First-principles data

wurtzite aluminum nitride, interstitial H atom complexed with a Ti-for-Al substitution, charge -2, spin 1, about Cs symmetry, nucleus: Ti with 1 H at 1.76 Å and 4 N at 2.11 to 2.19 Å, part of the defect and with the most spin / PBEsol on HSE06 geometries (remark: transition-metal guests' couplings missed their lab check; the orbital term is left out, and may be large) / axial component of the ⁴⁷Ti hyperfine tensor, (A∥ − a_iso)/2 -1.68 MHz
β-Ga2O3 [C2/m], Ti on Ga's site, charge 0, spin 1/2, on the Ga site with 6 O at a mean 2.00 Å, about Cs symmetry, nucleus: Ti with 6 O at 1.96 to 2.14 Å, part of the defect and with the most spin / r2SCAN on HSE06 geometries (remark: transition-metal guests' couplings missed their lab check; the orbital term is left out, and may be large; in a test radical the isotropic part was over 25% off the all-electron value) / axial component of the ⁴⁷Ti hyperfine tensor, (A∥ − a_iso)/2 15.7 MHz